Calculated properties

Q: What does r²SCAN give for Bi2SO5 (P1) (at 7.5 GPa)?
A: The reciprocal of the direction-averaged inverse hole effective mass is 1.597 m_0.

Q: What does SG4 give for NaIn3As2Se2 (P-4m2, #115) (fixed CuIn3As2Se2 cell)?
A: The reciprocal of the direction-averaged inverse hole effective mass is 0.209 m_0.

Task: estimate the GGA-PBEsol result for Bi2GaS4I (C2/m, #12) (fixed Bi2InS4I cell).
Answer: reciprocal of the direction-averaged inverse hole effective mass 0.816 m_0

Task: estimate the SCAN+rVV10 result for Cs3RbS2 (P-4m2).
Answer: reciprocal of the direction-averaged inverse hole effective mass 2.145 m_0

Task: estimate the GGA-PBEsol result for beta-Y2NCl3.
Answer: reciprocal of the direction-averaged inverse hole effective mass 2.401 m_0

Q: What does r2SCAN+SOC give for Lu2Cu2SrPbS6 (Amm2)?
A: The reciprocal of the direction-averaged inverse hole effective mass is 1.192 m_0.

Task: estimate the r²SCAN result for Pb2SnS2Te (P-3m1, #164) (remark: doubtful).
Answer: reciprocal of the direction-averaged inverse hole effective mass 0.106 m_0

Task: estimate the r²SCAN result for Ga3AlN4 (P3m1, #156).
Answer: reciprocal of the direction-averaged inverse hole effective mass 0.657 m_0

Q: What does revTPSS give for Ga2BN3 (Imm2, #44) (under 5 GPa)?
A: The reciprocal of the direction-averaged inverse hole effective mass is 0.468 m_0.

Task: estimate the r²SCAN result for Rb2SiH6 (Fm-3m, #225).
Answer: reciprocal of the direction-averaged inverse hole effective mass 1.462 m_0

Q: What does TASK give for Sn3CdS4 (P-43m, #215)?
A: The reciprocal of the direction-averaged inverse hole effective mass is 0.701 m_0 and the optical transition energy (median) is 5.204 eV.

Task: estimate the r²SCAN result for Tl2Ti2O7 (C2/m).
Answer: reciprocal of the direction-averaged inverse hole effective mass 1.414 m_0

Q: What does OFR2 give for C8H8N2O2 (C2/c, #15) (under 4.5 GPa) (remark: doubtful)?
A: The reciprocal of the direction-averaged inverse hole effective mass is 2.296 m_0.

Task: estimate the r²SCAN result for wurtsalt ZnZrN2.
Answer: reciprocal of the direction-averaged inverse hole effective mass 0.479 m_0, arithmetic mean of the Voigt and Reuss shear moduli 89.01 GPa, E_VRH 231.5 GPa, elastic stiffness c11 364.3 GPa and elastic stiffness c12 137.1 GPa

Task: estimate the GGA-PBEsol result for calcium carbonate (Pmmn, #59) (fixed SrCO3 cell) (remark: doubtful).
Answer: reciprocal of the direction-averaged inverse hole effective mass 1.807 m_0

Task: estimate the GGA-PBEsol result for CaCuSbTe3 (P21/m, #11) (remark: doubtful).
Answer: reciprocal of the direction-averaged inverse hole effective mass 0.614 m_0

Q: What does mTASK give for CaZrIrAl (F-43m, #216)?
A: The reciprocal of the direction-averaged inverse hole effective mass is 0.638 m_0.

Task: estimate the r²SCAN result for Rb2CdGe (Cmcm, #63).
Answer: reciprocal of the direction-averaged inverse hole effective mass 1.130 m_0

Q: What does r²SCAN give for Al2TeO6 (P-31m)?
A: The reciprocal of the direction-averaged inverse hole effective mass is 0.978 m_0.

Q: What does r²SCAN give for CaCdPH (P63mc, #186) ((0001) in-plane biaxial strain of +1%)?
A: The reciprocal of the direction-averaged inverse hole effective mass is 0.750 m_0, the strain energy is 1.320 meV per atom and the ⟨σ_∥⟩ (tension positive) is 1.165 GPa.

Q: What does r²SCAN give for K3SbO4 (P-43n, #218) ((001) in-plane biaxial strain of -1.5%) (remark: doubtful)?
A: The reciprocal of the direction-averaged inverse hole effective mass is 5.585 m_0.

Task: estimate the GGA-PBEsol result for AuGaClBr3 (P1, #1).
Answer: reciprocal of the direction-averaged inverse hole effective mass 1.073 m_0, arithmetic mean of the Voigt and Reuss shear moduli 1.96 GPa, E_VRH 4.85 GPa, isotropic Poisson ratio (VRH) 0.238 and longitudinal sound speed in the polycrystalline material 1.134 km s⁻¹

Task: estimate the LDA result for Cu4Mg2SiGeS8 (Amm2, #38).
Answer: reciprocal of the direction-averaged inverse hole effective mass 0.533 m_0

Task: estimate the GGA-PBEsol result for high-temperature hexagonal barium monoaluminate (+2.4% biaxial strain parallel to (0001), zero out-of-plane strain) (remark: doubtful).
Answer: reciprocal of the direction-averaged inverse hole effective mass 2.825 m_0

Q: What does SOGGA11 give for Cd4HgSTe4 (Cm)?
A: The reciprocal of the direction-averaged inverse hole effective mass is 0.303 m_0.

Q: What does r2SCAN+rVV10 give for orthorhombic PZO (+3% biaxial strain parallel to (001), zero out-of-plane strain)?
A: The reciprocal of the direction-averaged inverse hole effective mass is 0.695 m_0.

Q: What does LAK give for Hf2ZrSiO8 (P-42m, #111) (fixed Hf2ZrTiO8 cell) (remark: doubtful)?
A: The reciprocal of the direction-averaged inverse hole effective mass is 3.353 m_0.

Q: What does LDA give for C18H10Cl2O2Te2 (P21/c, #14)?
A: The reciprocal of the direction-averaged inverse hole effective mass is 2.831 m_0.

Q: What does r²SCAN give for Rb3KCu2Sb2 (Pm, #6) (remark: doubtful)?
A: The reciprocal of the direction-averaged inverse hole effective mass is 1.921 m_0.

Task: estimate the r²SCAN result for Sr2MgTe3 (P-3m1).
Answer: reciprocal of the direction-averaged inverse hole effective mass 0.366 m_0, arithmetic mean of the Voigt and Reuss shear moduli 21.31 GPa, E_VRH 54.11 GPa, elastic stiffness c11 62.70 GPa and elastic stiffness c12 26.98 GPa

Q: What does GGA-PBEsol give for CsRbWO4 (I-4) (on the lattice of CsRbOsO4) (remark: doubtful)?
A: The reciprocal of the direction-averaged inverse hole effective mass is 5.972 m_0.

Task: estimate the GGA-PBEsol result for Mg2GaSbN4 (Pmn21, #31) (remark: doubtful).
Answer: reciprocal of the direction-averaged inverse hole effective mass 0.568 m_0